According to HSE, interstitial N in diamond cubic Si [Fd-3m] (charge 0, spin 1/2, about Cs symmetry, nucleus: Si with 4 Si at 2.33 to 2.36 Å, 3.72 Å from the atom with the most spin, mean of 2 alike) (remark: the isotropic part lacks core polarization) has a ²⁹Si principal hyperfine coupling constant (smallest in magnitude) of -20.8 MHz, a ²⁹Si A-tensor principal component of second-largest magnitude of -21.7 MHz and a largest-magnitude principal value of the ²⁹Si hyperfine tensor of -31.3 MHz.